Simulation summary

Calculations on an O atom (bonded to 1 In, 1 Ga and 2 Zn; 2.65 Å from the defect) at an O vacancy (charge +2; the missing O was bonded to 1 In, 1 Ga and 2 Zn; nearest metals Zn at 1.9 Å, Ga at 2.4 Å, Zn at 2.5 Å, In at 2.6 Å and Ga at 3.4 Å) in amorphous InGaZnO4 (a-InGaZnO4) with DFT-r2SCAN (remark: such values missed their lab check; a learned potential made the glass; includes a lasting rearrangement of the glass; the sign means little, as η is near 1) yield a ¹⁷O quadrupolar coupling constant C_Q of -3.15 MHz and an electric field gradient asymmetry parameter of 0.98.